amorphous SiO₂ with 4.1×10¹⁴ OH/cm², reaction O-H* + Zr(NMe2)4 → O-Zr(NMe2)3* + HNMe2 (Zr(NMe2)4 = tetrakis(dimethylamido)zirconium) at a full inhibitor layer of (dimethylamino)trimethylsilane (bound by SiMe3(NMe2) + H* → SiC3H9* + C2H7N; 2.8 per nm²), less one molecule per cell,, 1.45 nm² cell by r²SCAN+rVV10 (remark: not checked against measurements; from a constrained structure, not a true saddle; one patch of a glass that a learned potential made; the slab has a lower form) => ETS relative to the separated reactants -0.61 eV, activation barrier from the adsorbed state 0.16 eV
a-Si₃N₄ with 4.3 NH₂/nm² and 4.3 NH/nm², reaction N-H* + MoCl5 → N-MoCl4* + HCl at a full inhibitor layer of pivalic acid (bound by tBuCOOH + NH2* → C5H9O2* + NH3; 3.4 per nm²), less one molecule per cell,, 1.16 nm² cell by optB88-vdW//r²SCAN+rVV10 (remark: not checked against measurements; from a constrained structure, not a true saddle; its edge-sharing tetrahedra may be unusually reactive; one patch of a glass that a learned potential made; the slab has a lower form; the true top may be higher) => ETS relative to the separated reactants -0.91 eV, activation barrier from the adsorbed state 0.39 eV, transition-state energy difference between the inhibited and uninhibited surfaces (inhibited − uninhibited, each at its best site) 0.11 eV
bare Ru(0001), reaction [C2H3O2]* + HfCl4 → Cl* + [C2H3O2]HfCl3* at a full inhibitor layer of acetic acid (bound by AcOH → C2H3O2* + ½ H2; 7.6 per nm²), 1.57 nm² cell by r²SCAN+rVV10 (remark: not checked against measurements) => ETS relative to the separated reactants 1.01 eV, activation barrier from the adsorbed state 1.38 eV
bare W(110) surface, reaction HfCl4 → HfCl3* + Cl* at a full inhibitor layer of diethyl disulfide (bound by Et2S2 → 2 C2H5S*; 2.7 per nm²), 1.48 nm² cell by rev-vdW-DF2//r²SCAN+rVV10 (remark: not checked against measurements; from a constrained structure, not a true saddle; the inhibitors move aside, over an unknown barrier; the top may be a constrained point on the way into the layer) => ETS relative to the separated reactants 0.02 eV, transition-state energy difference between the inhibited and uninhibited surfaces (inhibited − uninhibited, each at its best site) 2.64 eV
amorphous Al₂O₃ with 7.2×10¹⁴ OH/cm², reaction [C2H3O2]* + WF6 → F* + [C2H3O2]WF5* at a full inhibitor layer of acetic acid (bound by AcOH + OH* → C2H3O2* + H2O; 5.4 per nm²), less one molecule per cell,, 1.11 nm² cell by rev-vdW-DF2//r²SCAN+rVV10 (remark: not checked against measurements; one patch of a glass that a learned potential made; the reference layer relaxed to a lower form; the slab has a lower form) => ETS relative to the separated reactants 0.33 eV, activation barrier from the adsorbed state 0.71 eV, E(adsorbed products) − E(separated reactants) 0.11 eV
bare Cu(111), reaction SiH2I2 → SiHI2* + H*, 0.88 nm² cell by r²SCAN+rVV10 (remark: this method missed its lab check on barriers) => ETS relative to the separated reactants -1.25 eV
amorphous HfO₂ with 6.7×10¹⁴ OH/cm², reaction O-[C3H9Si]* + MoCl5 → O-MoCl4* + [C3H9Si]Cl at a full inhibitor layer of (dimethylamino)trimethylsilane (bound by SiMe3(NMe2) + H* → SiC3H9* + C2H7N; 2.5 per nm²), less one molecule per cell,, 1.19 nm² cell by r²SCAN+rVV10 (remark: not checked against measurements; one patch of a glass that a learned potential made; other bonds change too) => ETS relative to the separated reactants 0.18 eV, activation barrier from the adsorbed state 2.42 eV, E(adsorbed products) − E(separated reactants) -2.04 eV, ΔEr for non-interacting reactants going to non-interacting products -1.38 eV